optB88-vdW gives Nb2SiSTe (P3m1, No. 156) a calculated band gap of 0.00 eV.
DFT-HSE06 gives HgPbCs2Cl6 (P4/mmm, No. 123) (P4/mmm-ordered, unlike-pair fraction 33%) a calculated band gap of 1.13 eV.
RS-DDH gives C14H14N4O4 (P-1, No. 2) (at 2 GPa) a calculated band gap of 4.22 eV.
SCAN gives MgAg2SiO4 (I-4, No. 82) (at 8 GPa) a calculated band gap of 1.12 eV.